| Compound | Space group | Theory | Alloy formation enthalpy from the P3m1 parent compounds Hg$_3$Se$_2$Te and Hg$_3$Se$_2$S [meV per atom] |
|---|---|---|---|
| Hg$_6$Se$_4$TeS | Cm | HSE06 | 1.166 |